{"formula": "orthorhombic Cd3 Se2 Te1", "sg": "No. 36", "case": "(110)-oriented surface, t_film = 8.7 Å", "xc": "PBEsol", "surface energy [J/m2]": 0.26}